Simulation summary

Compound; Space group; System; Functional; Result
rhombohedral La₂CdThO₆; R3̄m, no. 166; -; HSE06; computed band gap 3.08 eV
tetragonal KLaSe₂; P4/mmm, no. 123; ISPIN = 1; r²SCAN; "shear modulus 17 GPa; Young's modulus 45 GPa"